| formula | case | functional | remark | ¹⁷O quadrupolar coupling constant C_Q [MHz] | EFG tensor asymmetry |
|---|---|---|---|---|---|
| low-density a-InGaZnO₄ model with ρ = 4.75 g·cm⁻³ | O atom (bonded to 1 In, 1 Ga and 1 Zn; 2.84 Å from the defect) at an O vacancy (charge +2; the missing O was bonded to 2 In and 1 Ga; nearest metals In at 1.9 Å, In at 2.5 Å, Ga at 2.7 Å, Ga at 3.4 Å and In at 3.8 Å) | DFT (r2SCAN) | such values missed their lab check; a learned potential made the glass | 6.41 | 0.50 |